{"compound": "Hf0.25Zr0.75O2:Ti (Pca2₁, Ti on 6.25% of cation sites)", "system": "no applied stress, one SQS realization with cell contents Zr23Hf7Ti2O64", "method": "r²SCAN+rVV10", "mean net Bader charge of Ti [e]": 2.36, "mean net Bader charge of Zr [e]": 2.69, "mean net Bader charge of Hf [e]": 2.73, "mean net Bader charge of O [e]": -1.34}